DFT results

The (100) surface of CaAg3In (I4mm) (8.2 Å film) was studied in r²SCAN+SOC, where its workfunction equals 3.74 eV.
A (001)-oriented surface of Pd4CaGe2 (P42/mnm, no. 136) (9.6 Å film) was studied in r2SCAN meta-GGA, where its workfunction equals 4.05 eV.
Within rMS-RPBEl, the (110) surface of Ta2Mo (I4/mmm) (6.8 Å film) is found to have a workfunction of 4.57 eV.
A (100)-oriented surface of Cu3TiHf (P4/nmm, no. 129) (9.5 Å film) was studied in mBEEF, where its workfunction equals 3.88 eV.
Within vdW-DF3-opt1, a (110)-oriented surface of ZnY5 (P4/mmm, no. 123) (10.0 Å film) is found to have a workfunction of 3.10 eV.
Within HSE06 hybrid DFT, a (11-20)-oriented surface of V4N2PAs (P-6m2, no. 187) (6.0 Å film) is found to have a workfunction of 4.63 eV.
As measured, RuO2 (P42/mnm) has a work function of 4.95 eV (uniformly oxidised above 600 C). A (100)-oriented surface of RuO2 (ruthenium dioxide) (C2/m, no. 12) (6.9 Å film) was studied in GGA-PBEsol, where its workfunction equals 5.65 eV.
A (101)-oriented surface of AlNi2Ti2 (P4/mbm, no. 127) (9.6 Å film) was studied in HSE06 hybrid DFT, where its workfunction equals 3.66 eV.
The (110) surface of Cu4As (I4/m) (12.3 Å film) was studied in BEEF-vdW, where its workfunction equals 4.27 eV.
A (100)-oriented film of Hf5C4N (about 11 Å thick ({310} on the underlying cubic axes), with B for the outermost C) was studied in GGA-PBEsol, where its workfunction equals 4.06 eV.
Within r²SCAN+rVV10, a (010)-oriented surface of Co2Sc7S2 (Imm2, no. 44) (6.8 Å film) is found to have a workfunction of 4.03 eV.
A (10-10)-oriented surface of Ga2Pd2ScLa (P-3m1, no. 164) (15.4 Å film) was studied in HSE03+SOC, where its workfunction equals 4.20 eV.
Within HSE06 hybrid DFT, a (110)-oriented surface of Al4Pd5Mg (P4/mmm, no. 123) (8.6 Å film) is found to have a workfunction of 4.63 eV.
A (110)-oriented surface of Pt4IrSc5 (P4/mmm, no. 123) (9.3 Å film) was studied in GGA-PBEsol, where its workfunction equals 3.79 eV.
A (100)-oriented surface of Pt4Rh4Mo (I4/mmm, no. 139) (16.3 Å film) was studied in HSE06 hybrid DFT, where its workfunction equals 5.13 eV.
Within vdW-DF3-opt2, a (100)-oriented surface of NiPtW (I4mm, no. 107) (5.4 Å film) is found to have a workfunction of 5.08 eV.
Within HSE06 hybrid DFT, a (001)-oriented surface of Pt2Ta (Cmcm, no. 63) (9.5 Å film) is found to have a workfunction of 5.00 eV.
A (11-20)-oriented surface of Al2Cu2Ag3 (R3m, no. 160) (7.0 Å film) was studied in DFT-LDA, where its workfunction equals 4.57 eV.
A (10-10)-oriented surface of Ga3ZnSc3Ge2 (P-62m, no. 189) (5.9 Å film) was studied in GGA-PBEsol (remark: doubtful), where its workfunction equals 3.46 eV.
A (10-10)-oriented surface of SnIrSc (P-62m, no. 189) (19.5 Å film) was studied in BEEF-vdW, where its workfunction equals 4.23 eV.
Within SOGGA, a (10-10)-oriented surface of kotulskite (palladium monotelluride) (P63/mmc, no. 194) (7.2 Å film) is found to have a workfunction of 4.63 eV.
Within HSE06 hybrid DFT, a (100)-oriented film of Sc3SiSe (about 15 Å thick (on the ordered crystal's own axes), with Ga for the outermost Sc) is found to have a workfunction of 4.59 eV.
Within GGA-PBEsol, the (0001) surface of La3Co3Bi (P63/m) (4.2 Å film) is found to have a workfunction of 2.80 eV.
A (100)-oriented surface of Ag6La5Sr (Cmmm, no. 65) (8.0 Å film) was studied in HSE06 hybrid DFT, where its workfunction equals 2.85 eV.